{"formula": "Zr", "sg": "P6_3/mmc", "case": "vanadium substitutional", "xc": "r2SCAN meta-GGA", "V magnetic moment [μ_B]": 2.46, "relaxation volume [Å³]": -7.6, "d_min(V-Zr) [Å]": 3.07}